Calculated properties

According to r²SCAN+rVV10, a surface Ge atom (bonded to H and 2 Ge, and to Al of the adsorbate; 0.2 Å above the adsorbate-free surface's top heavy atom) beside reacted AlEt3 (split into C4H10Al (on Ge) and C2H5 (on Si)) on Si0.5Ge0.5(100)-(2×1), with one H on each dimer atom (coverage 0.82 per nm²) (remark: one random arrangement of the alloy; other products may be lower) has a bond length Ge-H of 1.55 Å, a shortest bond length Ge-Ge of 2.44 Å, a longest bond length Ge-Ge of 2.45 Å and a bond length Ge-Al (to the adsorbate) of 2.48 Å.
At the r²SCAN+rVV10 level, a Ge atom (bonded to 2 H) of gaseous germylene (GeH2) (isolated molecule) shows a bond length Ge-H of 1.58 Å.
According to r²SCAN+rVV10, a Ge atom (bonded to 2 H, and to O of the surface) of intact adsorbed GeH2 on (101)-oriented α-cristobalite SiO2 with a single-silanol surface concentration of 4.9 × 10¹⁴ cm⁻² (coverage 0.61 × 10¹⁴ cm⁻²) (remark: at best metastable, as a reacted form is lower) has a bond length Ge-H of 1.56 Å, a bond length Ge-O (to the surface) of 2.15 Å and a height above the adsorbate-free surface's top heavy atom of 1.1 Å.